At the revTPSS level, MnFePtNi (P4mm) (-2.4% biaxial strain in the (110) plane) shows a density of states within about 0.2 eV of the Fermi level of 0.676 states/eV per atom, a mean Fermi velocity of 3.830 10⁵ m/s, a spin polarisation near the Fermi level of -43.37 % and a largest spin moment on one atom of 3.504 μB.

According to SCAN, TiHfGe2 (Amm2, no. 38) has a density of states within about 0.2 eV of the Fermi level of 0.396 states/eV per atom and a mean Fermi velocity of 4.436 10⁵ m/s.

At the DFT (PBEsol) level, PtTiSe2Te2 (P-3m1, no. 164) (at 2 GPa) shows a density of states within about 0.2 eV of the Fermi level of 0.636 states/eV per atom and a largest spin moment on one atom of 0.000 μB.

According to DFT (PBE), Ni6BSi2 (P-62m) (+0.75% shear strain between [1-100] and [11-20]) has a density of states within about 0.2 eV of the Fermi level of 0.441 states/eV per atom, an energy relative to the unstrained cell of 0.159 meV/atom and a shear stress of 0.627 GPa.

According to rSCAN, Nb6PtAu (Pm-3) (-0.8% biaxial strain in the (001) plane) has a density of states within about 0.2 eV of the Fermi level of 1.151 states/eV per atom.

According to DFT (r2SCAN), NiCo2Fe (P4mm, no. 99) has a density of states within about 0.2 eV of the Fermi level of 0.706 states/eV per atom, a mean Fermi velocity of 3.805 10⁵ m/s, a spin polarisation near the Fermi level of -61.36 % and a largest spin moment on one atom of 2.897 μB.

At the DFT (PBE) level, Ta2Se5 (Cmmm) (at 0.5 GPa) (remark: doubtful: the average over energy may be far from the value at the Fermi level itself, and can even change the other way) shows a density of states within about 0.2 eV of the Fermi level of 0.597 states/eV per atom.

According to DFT (PBE), Ni4YLuSi4 (C2/m, no. 12) (+1.5% (001) biaxial strain) has a density of states within about 0.2 eV of the Fermi level of 0.624 states/eV per atom, an energy relative to the unstrained cell of 5.779 meV/atom and a mean in-plane stress, positive in tension of 3.891 GPa.